Simulation summary

We ran GGA-PBEsol on Ta4NbMo7 intermetallic [I4/mmm, No. 139] and found that its formation enthalpy is -0.2 eV/atom. When Mn3Pb intermetallic [Pm-3m, No. 221] is calculated with HSE (remark: not the ground state), the calculated Eg is 0.0 eV. When gadolinium zirconium oxide (Gd3ZrO) [P-4m2, No. 115] (-4.5% uniaxial strain parallel to [001]) is calculated with HSE, the magnetic moment per atom is 0.0 μB per atom. When scandium zirconium vanadium arsenide (ScZrV2As2) [I4mm, No. 107] is calculated with HSE12s, the atomic volume is 16 Å³/atom. We ran r²SCAN on strontium platinum boride (SrPt6B2) [P6/mmm, No. 191] and found that its atomic volume is 17 Å³/atom. When ZnGePAs [R3m] is calculated with DFT-LDA, the atomic volume is 21 Å³/atom. We ran r²SCAN on Ti2VMoC4 [P2/m] and found that its atomic volume is 10 Å³/atom. When Ba2LaTaO6 [R-3] (-1.2% biaxial strain in the (10-10) plane) is calculated with B1WC, the calculated Eg is 5.0 eV. We ran HSE on SnAgAuBaGe [C2, No. 5] and found that its DOS within ~0.4 eV of EF is 0.331 states/eV per atom and its highest phonon frequency at q = 0 for the cell used in the calculation is 174.2 cm^-1. We ran LAK on zirconium nickel germanide (ZrNiGe) [P-62m, No. 189] and found that its DOS within ~0.2 eV of EF is 0.470 states/eV per atom. When strontium yttrium silver sulfide (Sr2YAgS4) [P2/m, No. 10] is calculated with HSE, the calculated Eg^dir is 2.464 eV and the directionally averaged hole effective mass (harmonic mean) is 0.579 mₑ. When gallium aluminum arsenide (Ga2AlAs3) [I-4m2, No. 119] (under 1.5 GPa pressure) is calculated with GGA-PBEsol (remark: doubtful: two programs disagree under PBEsol), the c-axis phonon thermal conductivity κph at room temperature is 26.27 W/m-K. When SrCaZn intermetallic [P4/nmm, No. 129] is calculated with MS1, the DOS within ~0.2 eV of EF is 1.066 states/eV per atom. When MgFeO2 [I41/amd] is calculated with GGA-PBEsol, the bulk modulus K is 171 GPa. When copper silver gallium bromide (CuAgGa2Br8) [C2, No. 5] (under 4.5 GPa pressure) is calculated with B3PW91, the calculated Eg^dir is 3.725 eV. When barium strontium calcium oxide (BaSr3Ca2O6) [C2/m, No. 12] is calculated with GGA-PBEsol, the G_Hill is 56.77 GPa, the Young's modulus (Voigt–Reuss–Hill average) is 141.6 GPa, the highest phonon frequency at q = 0 for the cell used in the calculation is 409.4 cm^-1, the isotropic Poisson ratio (VRH) is 0.247, the polycrystalline longitudinal elastic wave velocity vl is 5.899 km s⁻¹ and the transverse elastic wave velocity in the polycrystal is 3.418 km s⁻¹. When Zr4Si2CN [P-3m1] (-2.25% biaxial strain in the (0001) plane) is calculated with MACE-MPA-0 (machine-learned potential), the atomic volume is 16 Å³/atom. When molybdenum niobium aluminum carbide (MoNb2AlC2) [P3m1, No. 156] is calculated with GGA-PBEsol (remark: without LO-TO splitting), the top zone-centre optical mode is 689 cm^-1. We ran HISS+SOC on K2CsAsO4 [I-42m, No. 121] (under 10 GPa pressure) and found that its calculated Eg^dir is 7.043 eV. When ordered Mg0.25Cd0.25Zn0.5Se0.5S0.5 [C2, No. 5] is calculated with HSE, the cell parameter a is 12.88 angstrom, the b is 5.709 angstrom, the lattice constant c is 5.718 angstrom, the density ρ is 4.313 g/cm^3, the mean nearest-neighbour (NN) spacing is 2.430 angstrom and the angle β between the conventional lattice vectors a and c is 116.3 degrees. When SrCo2Pb2 [I4/mmm] is calculated with DFT-LDA, the formation enthalpy is 0.0 eV/atom. We ran GGA-PBEsol on titanium tantalum zirconium nitride (Ti2TaZrN4) [I4/mmm, No. 139] and found that its DOS within ~0.2 eV of EF is 0.418 states/eV per atom, its G_Hill is 181.1 GPa, its Young's modulus (Voigt–Reuss–Hill average) is 453.3 GPa, its elastic stiffness constant C11 is 671.8 GPa, its elastic stiffness constant C12 is 115.4 GPa and its elastic stiffness constant C13 is 118.9 GPa. When BiSc6SbPS3 [C2, No. 5] is calculated with GGA-PBEsol, the bulk modulus K is 87 GPa. We ran r2SCAN+rVV10+SOC on ZnMg5S3Se3 [R3, No. 146] and found that its atomic volume is 24 Å³/atom. We ran PET-OMat-S (machine-learned potential) on gallium aluminum phosphide (GaAl2P3) [I-4m2, No. 119] (under 0.5 GPa pressure) and found that its average lattice thermal conductivity at room temperature is 41.76 W/m-K, its in-plane (⊥ c) lattice thermal conductivity at room temperature is 46.84 W/m-K and its average lattice thermal conductivity of the isotopically pure crystal at room temperature is 42.68 W/m-K. When mercury aluminum bismuth oxide (Hg2AlBiO6) [R3, No. 146] is calculated with GGA-PBEsol, the lowest q = 0 optical phonon frequency ν_opt (minus sign if imaginary) is 51.58 cm^-1. We ran HSE12 on SrMgGe [Pnma] and found that its calculated Eg is 0.5 eV. We ran r²SCAN on CoNiCuSn [Pmmm] and found that its atomic volume is 13 Å³/atom. When ScTi3N4 [Cmmm] is calculated with PET-OMat-S (machine-learned potential), the lowest q = 0 optical phonon frequency ν_opt (minus sign if imaginary) is 174.5 cm^-1. When magnesium titanium nitride (MgTiN2) [R-3m, No. 166] is calculated with r²SCAN, the calculated Eg^dir is 1.717 eV. We ran DSH on potassium thallium indium bromide (K2TlIn3Br6) [C2, No. 5] and found that its calculated Eg is 3.6 eV. We ran r²SCAN on YInSc2Al2N6 [Cm] (+1.5% shear strain between [001] and [010]) and found that its static relative permittivity is 43.